| crystal | system | method | remark | initial-state Zn 1s core-level shift (CLS) from the mean Zn binding energy in the defect-free film [eV] | initial-state chemical shift of the Zn 1s XPS binding energy from the same atom's defect-free value [eV] |
|---|---|---|---|---|---|
| amorphous In-Zn oxide (In:Zn = 1:1) | Zn atom (bonded to 4 O; 3.71 Å from the defect) at an O vacancy holding one H (charge +1; as H on metal; the missing O was bonded to 1 In and 2 Zn; nearest metals Zn at 1.8 Å, Zn at 1.9 Å, In at 2.4 Å, In at 3.4 Å and Zn at 3.5 Å) | DFT (r2SCAN) | not checked against measurements; a learned potential made the glass; without the cell's charged background, about 0.2 eV higher per unit of positive charge; with the core hole its sign may differ | -0.14 | -0.09 |